Q: What does r²SCAN give for Pd5PbAs (space group P4/mmm) (cell parameters taken from Pd5PbP)?
A: The optical reflectance for 589 nm light is 64.49 %, the refractive index at a wavelength of 589 nm is 2.915, the absorption index k at 589 nm is 4.184, the refractive index at a wavelength of 193 nm is 1.610 and the absorption index k at 193 nm is 1.706.

Task: estimate the PBEsol result for AgTl5 (space group P4/mmm) (remark: doubtful).
Answer: c lattice constant 13.44 Å

Task: estimate the LDA result for ScMnPt2 (space group P4/mmm).
Answer: magnetization M 0.97 μB/atom

Task: estimate the PBEsol result for Ti2Mn2Ir2GaSi (space group C222) (spins up-up-down).
Answer: unit cell dimension a 5.901 Å, cell length b 5.905 Å, c lattice constant 5.917 Å, calculated density 11.08 g/cm^3 and average nearest-neighbour interatomic distance 2.548 Å

Q: What does TASK give for Cd3ZnSeTe3 (space group P3m1)?
A: The median of the optical transition energies is 5.622 eV.

Q: What does r²SCAN give for wurtzite-stannite Cu2HgGeS4 (space group Pmn21) (+2.25% biaxial strain in the (010) plane, other dimensions held)?
A: The direction-averaged in-plane stress σip (positive for tension) is 3.612 GPa.

Q: What does optB88-vdW give for Mg2CuScS4 (space group Fmm2)?
A: The calculated band gap Eg is 2.09 eV.

Q: What does r²SCAN give for Na3InCl6 (space group R-3)?
A: The K0 is 25 GPa.